We ran hybrid DFT (HSE06) on AgAuCu₃In (P3̄m1) (P-3m1 order with 100% unlike pairs) and found that its density of states within about 0.4 eV of the Fermi level is 0.244 states/eV per atom.

We ran SOGGA on CaIrRhO₆ (P3̄1m) (on the lattice of SrIrRhO6) and found that its density of states within about 0.4 eV of the Fermi level is 0.740 states/eV per atom, its spin polarisation near the Fermi level is 5.46 % and its largest spin moment on one atom is 0.691 μB.